First-principles data

[HSE06] (10-13) ZnSbAsO6 surface in P-31c, outermost layer a half layer of O, subsurface O, As, O, Zn, O, As, O, 2 O and SbO2, from the bulk band edges: E_vac − E_CBM = 5.74 eV
[r2SCAN+rVV10] Cu2Sb2S5 in C2/m: interlayer spacing in the crystal = 8.31 Å, shortest distance between atoms in adjacent layers = 3.39 Å
[HSE06] (1 0 0) CaLaAl3O7 surface in P2_1, outermost layer a half layer of La, subsurface Ca, from the bulk band edges: valence band maximum below the vacuum level = 4.17 eV
[r2SCAN with HSE06 band edges] ZnAu2F8 in P2_1/c, In at the Zn position, at the chemical potential limit most favorable to the defect: formation energy (charge +1, Fermi level at VBM) = -1.55 eV, formation energy (charge 0, Fermi level at VBM) = 0.91 eV, formation energy (charge -1, Fermi level at VBM) = 4.92 eV
[r2SCAN+rVV10 with HSE06 band edges] Cu2SiTe3 in Cc, F at the Te position, Wyckoff position 4a at (0.38, 0.08, 0.13), chemical potentials most favourable to the defect: formation energy (charge -1, Fermi level at VBM) = 2.56 eV
[r2SCAN+rVV10] (0 0 1) Bi2OSe2 surface in P4/nmm, outermost layer Se, subsurface Bi: shift of the outer Se atoms toward the vacuum, relative to the slab midplane = 0.12 Å
[r²SCAN] ScCrS3 in R-3, (0001) surface, ending in Cr over 3 S: shift of the outer Cr atoms toward the vacuum, relative to the slab midplane = -2.46 Å
[r2SCAN+rVV10] Sn0.619Nb0.381Se2 in P-3m1, randomly mixed alloy: average magnitude of the local Nb spin moment (atomic spheres) = 0.19 μ_B
[r2SCAN with HSE06 band edges] HfGe2O6 in C2/c, interstitial O (remark: further charges may be stable): charge-state transition level (2+/+) referenced to the VBM = 1.48 eV, charge-state transition level (2+/+) under the CBM = 4.49 eV, charge-state transition level (+/0) referenced to the VBM = 1.55 eV, charge-state transition level (+/0) under the CBM = 4.41 eV, charge-state transition level (0/2-) referenced to the VBM = 3.23 eV, charge-state transition level (0/2-) under the CBM = 2.73 eV
[r2SCAN+rVV10 with HSE06 band edges] MgZnTe2 in P-4m2, Mg vacancy (remark: further charges may be stable): emission FWHM at 300 K for electron capture in charge state -1 = 0.32 eV
[HSE06] MgCdSe2 in P3m1, Se self-interstitial: charge-state transition level (2+/+) referenced to the VBM = 0.30 eV, charge-state transition level (2+/+) under the CBM = 2.07 eV, charge-state transition level (+/0) referenced to the VBM = 0.40 eV, charge-state transition level (+/0) under the CBM = 1.96 eV, charge-state transition level (0/2-) referenced to the VBM = 2.22 eV, charge-state transition level (0/2-) under the CBM = 0.14 eV
[r²SCAN] reidite (ZrSiO4) in I41/a, (101) surface, ending in ZrO over O: surface formation energy = 1.72 J m⁻²